FeRh2Ti3 [P4/mmm], (101) surface plane, 5.6 Å film by r2SCAN meta-GGA -> γ_surf 2.42 J/m^2
NbZn3 [P-6m2] by rMS-RPBEl -> DOS within ~0.4 eV of E_F 0.558 states/eV per atom
Hf2SZr [Cmcm] by DFT-LDA -> DOS within ~0.4 eV of E_F 0.635 states/eV per atom
FeSb4 [C2], Pt_Fe center, 1 in 6 by GGA-PBEsol -> energy of substitution -0.61 eV
MgPb3S2Se2 [R3m], (11-20) surface plane, 10.3 Å film by HISS+SOC -> electron affinity (EA) 4.20 eV
Hf2RuSi2 [C2/m] by HISS -> DOS within ~0.2 eV of E_F 0.241 states/eV per atom
nickel dichloride [P6_3mc], 2D slab, 2 layers by HISS (remark: doubtful) -> average electron effective mass 1.30 m0
Ta3W3Mo2 [P-1], neutral Mo-on-Ta antisite (next to 2 Mo and 6 W), 32-atom cell by BEEF-vdW -> DOS within ~0.4 eV of E_F 0.500 states/eV per atom
orthorhombic perovskite barium titanium oxide, neutral V_O center (next to 2 Ti), 30-atom cell by r2SCAN meta-GGA (remark: doubtful: the moment doesn't fit the electron count, so bands are partly filled on this k-mesh) -> M_tot per cell 1.425 μ_B, largest atomic spin magnetic moment 0.247 μ_B
La3NiPd2Sn3 [P31m], Al_Sn center, 1 in 9 by r2SCAN meta-GGA -> DOS within ~0.4 eV of E_F 0.364 states/eV per atom
ordered PbSe0.25Te0.75 [P-1] by r2SCAN meta-GGA -> unit-cell edge length a 4.559 Å, lattice parameter b 7.886 Å, unit cell dimension c 7.895 Å, calculated density 8.006 g/cm³, ⟨d_NN⟩ 3.177 Å, avg. distance from Se to its 6 NNs 3.132 Å
Ga6LaNiPt3 [P-6m2] by GGA-PBEsol (remark: doubtful) -> mixing energy relative to LaPt4Ga6 and LaNi4Ga6 in the P-6m2 structure -3.335 meV per atom
Cu3In [P6_3/mmc] by r²SCAN+D3(BJ) -> DOS within ~0.2 eV of E_F 0.306 states/eV per atom
ordered Cd0.5Hg0.5C2N2Se2 [P1], Bi_Se center, 1 in 8 by DFT-LDA -> M_tot per cell 1 μ_B, largest atomic spin magnetic moment 0.876 μ_B
TaTi [P4/nmm] by SG4 -> formation energy from the elements 0.07 eV per atom
Hg2As3Br [C2/c], (100) surface, 8.0 Å film by GGA-PBEsol -> computed energy gap 1.34 eV